Simulation summary

compound, symmetry, system, theory, remark, result
CaGa3Al, I4mm, "Zn substituting for Al, 1 in 9", r2SCAN meta-GGA, -, a 4.322 Å; c lattice constant 10.74 Å; mean dopant-site bond length (CN = 5) 2.529 Å; volumetric strain based on volume per atom -0.607 %
Sn4SiGe3, Pm, "neutral Si-on-Ge antisite (next to 1 Si and 3 Sn), 32-atom cell, from the pure elements", SevenNet-0+D3(BJ) (machine-learned potential), -, E_form 0.22 eV
V3Cr, P4/mmm, "Fe substituting for Cr, 1 in 8", r2SCAN meta-GGA, -, electronic DOS in a window of about ±0.4 eV centered on the Fermi energy 1.267 states/eV per atom
tetragonal ordered Cs₀.₅K₀.₅AgF₃, "I422, tetragonal", -, DFT-LDA, doubtful: the cell and its end members may not have kept one structure, enthalpy of mixing ΔH_mix from the I4/mcm end members CsAgF₃ and KAgF₃ 3.195 meV per atom
cubic Pt₃V, "Pm3̄m, cubic", "Na-for-Pt substitution (Na_{Pt}), 1 in 24", HSE06 hybrid DFT, -, electronic DOS in a window of about ±0.4 eV centered on the Fermi energy 0.450 states/eV per atom; near-E_F spin polarization 22.04 %; total magnetization of the cell 12.31 Bohr magnetons; max. atomic spin moment m_s 1.923 Bohr magnetons
CoTh, -, "(001) surface slab, about 8 Å thick, with Ru for the outermost Co", DFT (PBEsol), -, electron work function 3.53 eV
monoclinic Cu₂HgSSe₃Sn, "Cm, monoclinic", "Ga-for-Sn substitution (GaSn), 1 in 4", r2SCAN meta-GGA, -, ΔE_sub -0.63 eV
orthorhombic Ag₂S₂SnTe, "Cmc2₁, orthorhombic", -, DFT-LDA, doubtful: it includes the strain energy of another functional's geometry, formation energy per atom -0.16 eV atom⁻¹
hexagonal AgHfZn, "P6̄2m, hexagonal", "(101̄0) surface, 6.7 Å film", DFT (PBEsol), -, average nearest-neighbor distance 2.751 Å; distance between the top and bottom atomic planes of the slab 4.762 Å; min. internuclear distance 2.681 Å
La3Sn4Bi, I4/mcm, "Ge substituting for Bi, 1 in 4", HSE06 hybrid DFT, -, ΔE_sub 0.15 eV
monoclinic ordered Mg₀.₁₂₅Cd₀.₅Zn₀.₃₇₅S, "Pm, monoclinic", "neutral S vacancy defect (VS) (site 5 of 8), 32-atom cell, from the pure elements", DFT (PBEsol), -, E_form 2.46 eV
monoclinic GdNbO₄, "C2/c, monoclinic", "H-for-O substitution (HO) (4-fold site), 12.5% H", MGGAC, -, total magnetization of the cell 15 Bohr magnetons; max. atomic spin moment m_s 6.804 Bohr magnetons
hexagonal LaPdSi, "P6₃/mmc, hexagonal", "Al-for-Si substitution (AlSi), 1 in 8", DFT (PBEsol), -, ΔE_sub 0.80 eV
orthorhombic Co₂LaPt₂Si, "Cmmm, orthorhombic", -, OFR2, -, magnetic moment 0.32 μ_B/atom
Co3Si, Cmcm, "(001) surface, 10.9 Å film", r2SCAN meta-GGA, -, magnetic moment 1.04 μ_B/atom
tetragonal CoRu₄Ta₂Ti₃, "P4mm, tetragonal", -, HSE06 hybrid DFT, doubtful: it includes the strain energy of another functional's geometry, formation energy per atom -0.59 eV atom⁻¹